{"formula": "AgPd4Sn", "sg": "R3", "xc": "AM05", "remark": "doubtful: it includes the strain energy of another functional's geometry", "E_mix (ref. Pd₅Sn and Ag₅Sn, both R32) [meV/atom]": -0.159}